Computed values

## freestanding (100)-oriented rutile TiO2 (P42/mnm) film 6 cation layers thick, 2×2 cell, with 3 × (O replaced by 2 F) on each face per 54 Å² cell
one-shot HSE06 on r²SCAN+rVV10 orbitals and geometries results
remark: not checked against measurements; these methods wrongly put other TiO2 phases below rutile
energy relative to the bulk rutile (P42/mnm) phase and free HF and H2O at 0 K: -118.1 meV per cation